compound & symmetry & method & result \\
\hline
Ba2Pt7Ga12 & P-6 & r2SCAN & states at the Fermi level per eV per atom of its element (Ba 5d) 0.28; states at the Fermi level per eV per atom of its element (Pt 5d) 0.18; states at the Fermi level per eV per atom of its element (Ga 4s) 0.041; states at the Fermi level per eV per atom of its element (Ga 4p) 0.30 \\
LaVB4 & P6/mmm & r2SCAN & states at the Fermi level per eV per atom of its element (La 5d) 0.26; states at the Fermi level per eV per atom of its element (La 4f) 0.10; states at the Fermi level per eV per atom of its element (V 3d) 0.56; states at the Fermi level per eV per atom of its element (B 2p) 0.063 \\
trigonal ZrScCSe & #164 & r2SCAN & states at the Fermi level per eV per atom of its element (Sc 3d) 0.54; states at the Fermi level per eV per atom of its element (Zr 4d) 0.32; states at the Fermi level per eV per atom of its element (C 2p) 0.029; states at the Fermi level per eV per atom of its element (Se 4p) 0.036 \\
CaF & P4/nmm & r²SCAN+rVV10 & states at the Fermi level per eV per atom of its element (Ca 3d) 0.34; states at the Fermi level per eV per atom of its element (F 2p) 0.008 \\
orthorhombic SnCuY$_2$ & #38 & r2SCAN & states at the Fermi level per eV per atom of its element (Y 4d) 0.73; states at the Fermi level per eV per atom of its element (Cu 3d) 0.085; states at the Fermi level per eV per atom of its element (Sn 5s) 0.008; states at the Fermi level per eV per atom of its element (Sn 5p) 0.13 \\
YCo9Al2 & P4/mbm & r2SCAN & states at the Fermi level per eV per atom of its element (Y 4d) 0.42; states at the Fermi level per eV per atom of its element (Co 3d) 1.07; states at the Fermi level per eV per atom of its element (Al 3p) 0.27 \\
tetragonal FeCaBN & #129 & r2SCAN & states at the Fermi level per eV per atom of its element (Ca 3d) 0.076; states at the Fermi level per eV per atom of its element (Fe 3d) 0.71; states at the Fermi level per eV per atom of its element (B 2p) 0.13; states at the Fermi level per eV per atom of its element (N 2p) 0.17 \\
monoclinic Nb$_8$Hf & #12 & r2SCAN & states at the Fermi level per eV per atom of its element (Hf 5d) 1.16; states at the Fermi level per eV per atom of its element (Nb 4d) 1.16 \\